Computed values

BeAlCo2 (#225) was studied in WC (remark: doubtful), where its near-Fermi-level density of states (DOS, window half-width ≈ 0.4 eV) equals 0.549 states/eV per atom. A neutral Ga-on-P antisite defect (GaP) in GaAlNP (#25) (32 atoms/cell) was studied in PBEsol, where its near-Fermi-level density of states (DOS, window half-width ≈ 0.4 eV) equals 0.151 states/eV per atom. Within r2SCAN+SOC, RbKBa6 (#187) is found to have a near-Fermi-level density of states (DOS, window half-width ≈ 0.4 eV) of 1.534 states/eV per atom. Within PBE, a Fe dopant on an Os site (FeOs) in orthorhombic OsB2 (#59) (1 of 8 replaced) is found to have a near-Fermi-level density of states (DOS, window half-width ≈ 0.4 eV) of 0.259 states/eV per atom. Within r²SCAN, NiFe7N2 (#123) is found to have a near-Fermi-level density of states (DOS, window half-width ≈ 0.4 eV) of 0.670 states/eV per atom, a spin polarization near EF of -73.65 % and a maximum atom-resolved spin moment of 3.079 μ_B. TaNb2V3N6 (#174) was studied in PBEsol, where its near-Fermi-level density of states (DOS, window half-width ≈ 0.4 eV) equals 0.236 states/eV per atom and its ΔH_mix relative to TaVN2 (P-6) and NbVN2 (P-6) equals 3.673 meV atom⁻¹. Within PBEsol, Ge2SiC (#8) is found to have a near-Fermi-level density of states (DOS, window half-width ≈ 0.4 eV) of 0.216 states/eV per atom. La2Zn (I4/mcm) was studied in PBEsol, where its near-Fermi-level density of states (DOS, window half-width ≈ 0.4 eV) equals 1.165 states/eV per atom, its Hill shear modulus equals 20.94 GPa, its VRH-averaged elastic modulus E equals 54.08 GPa, its C11 equals 71.88 GPa, its C12 equals 32.16 GPa and its C13 equals 30.11 GPa.